Calculated properties

* ZnCdSi2Sb4 in I-4, #82: r²SCAN formation energy per atom 0.0 eV/atom
* BeGeSb2 in I-42d: r²SCAN formation energy per atom 0.0 eV/atom
* TiCu3RbSe4 in P-43m, #215: r2SCAN+rVV10 formation energy per atom -0.7 eV/atom
* Pt2MnSe6 in P-31m, #162: r2SCAN+rVV10 formation energy per atom -0.5 eV/atom
* Zr2Hf2O in P4/mmm, #123: r²SCAN formation energy per atom -1.2 eV/atom
* Gd2ZrO5 in Pnma: r²SCAN formation energy per atom -3.7 eV/atom
* Bi3In5 in I4/mcm, #140: LDA formation energy per atom 0.0 eV/atom
* Zn2HgMgS4 in I-42m, #121: r²SCAN formation energy per atom -0.9 eV/atom
* Cr4CaC4 in I4/m, #87: r²SCAN formation energy per atom -0.1 eV/atom
* TiZr4SiSb2 in I4/mcm, #140: r2SCAN+rVV10 formation energy per atom -0.9 eV/atom
* CaSr3S4 in Cmmm, #65: r²SCAN formation energy per atom -2.4 eV/atom
* SrNiF4 in Cmc21: r²SCAN formation energy per atom -3.2 eV/atom
* rock-salt HfN: r2SCAN+rVV10 formation energy per atom -2.0 eV/atom [expt.: formation enthalpy = -368.84 kJ/mol (298 K)]
* Au2Y3 in P4/mbm, #127: r²SCAN formation energy per atom -0.8 eV/atom
* Cs2SiSe4 in C2/m, #12: r²SCAN formation energy per atom -1.0 eV/atom
* Al4SiC4 in Pnma, #62: r²SCAN formation energy per atom -0.2 eV/atom